Calculated properties

Task: estimate the HSE06 result for Zn4Te3Se [P-43m].
Answer: calculated band gap 2.09 eV

Task: estimate the GW (G₀W₀@HSE06) result for CaTi2O4 [#63].
Answer: calculated band gap 2.50 eV